First-principles data

reaction CCHCHCHCCH2CH2CO* + O* → CCHCHCHCCHCH2CO* + OH* on the Rh(211) surface by harmonic transition-state theory on RPBE//rev-vdW-DF2 -> log10(k_f/s⁻¹) at 200 °C, per site at unit coverages -5.7, log10(k_f/s⁻¹) at 300 °C, per site at unit coverages -2.6, log10(k_f/s⁻¹) at 400 °C, per site at unit coverages -0.4, base-10 logarithm of the per-site reverse rate constant in s⁻¹ at 300 °C and unit coverages -3.3
the reaction MoO2Cl2* → MoOCl2* + O* on Mo(110) precovered with 10.7 H per nm², 1.12 nm² cell by harmonic transition-state theory on RPBE//rev-vdW-DF2 (remark: the layer rearranges into a higher form than its reference, and a lower one may exist; it may split as it lands; may be too fast, as any rise to the separated fragments isn't counted) -> log10(k_f/s⁻¹) at 200 °C 12.9, log10(k_f/s⁻¹) at 300 °C 13.0, log10(k_f/s⁻¹) at 400 °C 13.0
C2H6(ads) → 2 CH3(ads) on Ru(10-11) by harmonic transition-state theory on optB88-vdW//rev-vdW-DF2 (remark: the same calculation in rev-vdW-DF2 missed its lab check on barriers; only an estimate, as no saddle converged) -> log10(k_f/s⁻¹) at 200 °C -5.0, log10(k_f/s⁻¹) at 300 °C -1.8, log10(k_f/s⁻¹) at 400 °C 0.4, base-10 logarithm of the per-site reverse rate constant in s⁻¹ at 300 °C and unit coverages -6.4, log10 of the reactive sticking coefficient at 300 °C -13.0